r²SCAN+rVV10 run on a-SiO2 with OH coverage of 4.1 nm⁻², surface O atom (bonded to Si, and to Al of the adsorbate; 0.1 Å below the adsorbate-free surface's top heavy atom) beside reacted AlEt3 (split into C4H10Al (on O) and C2H5 (on Si)), areal coverage of 0.69 per square nanometer (remark: one small patch, and a learned potential made the glass; the surface is metastable, as it has a lower form; other products may be lower) finished: d_O-Si = 1.59 Å, surface–adsorbate O–Al bond length = 1.73 Å
r²SCAN+rVV10 run on (2×1)-reconstructed Si(100) surface with one Si–OH and one Si–H per dimer, all Si–OH on the same side of the row, surface O atom (bonded to Si, and to Al of the adsorbate; level with the adsorbate-free surface's top heavy atom; one of 2 alike) beside the adsorbed product of the step O-H* + O-AlCl2* → (O)2AlCl* + HCl (earlier: AlCl3 monomer binds at O-H and loses Cl as HCl), areal coverage of 0.85 per square nanometer (remark: the product may have lower forms) finished: d_O-Si = 1.66 Å, surface–adsorbate O–Al bond length = 1.69 Å
r²SCAN+rVV10 run on OH- and NH-covered beta-phase Si3N4(0001) (6.0 and 6.0 per nm², respectively), surface O atom (bonded to Si, and to Hf of the adsorbate; accepting an H bond from N; 0.1 Å above the adsorbate-free surface's top heavy atom) beside reacted Hf(NMe2)4 (turned into C8H25HfN4 (with H from the slab, on O)), areal coverage of 0.67 per square nanometer (remark: the surface is metastable, as it has a lower form; other products may be lower) finished: d_O-Si = 1.60 Å, surface–adsorbate O–Hf bond length = 2.16 Å, acceptor···H separation in the H bond accepted from N–H = 1.89 Å